Calculated properties

compound & symmetry & system & method & E(ε) − E(0) [meV atom⁻¹] & avg. in-plane stress (+ = tension) [GPa] \\
\hline
LaMg₂Ni₉ & R3̄m, rhombohedral & -0.5% biaxial strain in the (0001) plane & PET-OMat-S (machine-learned potential) & 0.506 & -1.199 \\